First-principles data

rhombohedral AlAsBiGa (space group #160), (11-20) slab, 8.4 Å thick layer
functional: LDA
surface energy: 0.51 J/m²

Sn3Hf3S6Te5Se (space group P31m)
functional: PBE
remark: doubtful: it includes the strain energy of another functional's geometry
energy of formation: -0.70 eV per atom

tetragonal SrCa3Hg2Sn2 intermetallic (space group #115)
functional: PBE0@PBE
calculated widest gap near the Fermi level: 0.731 eV
calculated gap between filled and empty levels: 0.731 eV

orthorhombic tin zinc oxide Sn3ZnO4 (space group #25)
functional: PBE+D3(BJ)
hole mass (harmonic mean over directions): 0.654 m_e
shear modulus (Hill average): 18.94 GPa
Young's modulus (Hill average): 47.12 GPa

monoclinic rubidium tantalate (space group #12)
functional: HSE06@PBE
calculated widest gap near the Fermi level: 5.404 eV
calculated gap between filled and empty levels: 5.404 eV

Hf3TaS3Se5 (space group Pm)
functional: PBE+D3(BJ)
lattice constant a: 5.986 Å
lattice constant b: 3.595 Å
lattice constant c: 12.47 Å
density: 7.473 g/cm³
mean distance to the nearest neighbour: 2.561 Å
β of the conventional cell: 90.08 °

WC-type molybdenum monocarbide, (11-20) slab, 5.8 Å thick layer
functional: LDA
surface energy: 4.03 J/m²

trigonal TiMoW2Fe8 intermetallic (space group #156)
functional: PBEsol
remark: doubtful: it includes the strain energy of another functional's geometry
energy of mixing from TiMo3Fe8 and TiW3Fe8 in the P3m1 structure: -0.218 meV/atom

silver, (001)-cut slab, thickness ≈ 12 Å, Pt substituted for the outermost Ag
functional: LDA
work function: 6.13 eV

trigonal MoS2Te2V (space group #156), neutral vanadium vacancy, supercell size: 24 atoms
functional: r2SCAN+D3(BJ)
density of states within about 0.4 eV of the Fermi level: 0.268 states/eV per atom
spin polarisation near the Fermi level: 27.65 %
net spin moment of the cell: 1.563 μB
largest spin moment on one atom: 0.622 μB

rhombohedral Al4As4GaSb (space group #160), (11-20) slab, 8.2 Å thick layer
functional: PBEsol
ionization potential: 5.12 eV

orthorhombic WMo intermetallic (space group #65)
functional: PBE
density of states within about 0.2 eV of the Fermi level: 0.532 states/eV per atom
mean Fermi velocity: 7.763 10⁵ m/s